First-principles data

Compound & Symmetry & Case & Theory & Remark & Top optical phonon [cm-1] \\
\hline
AgSc2AsSe2 & I-4m2 & on the lattice of AgGa2AsSe2 & BEEF-vdW & without LO-TO splitting & 317 \\
orthorhombic Al₄As₂NP & Amm2 & - & GFN1-xTB (tight binding) & without LO-TO splitting & 469 \\
orthorhombic Ca₂STe₂Zn & Immm & - & SevenNet-0 (machine-learned potential) & without LO-TO splitting & 252 \\
CaTe & P63/mmc & at 1.5 GPa, started as NiAs type & DFT-PBEsol & without LO-TO splitting & 260 \\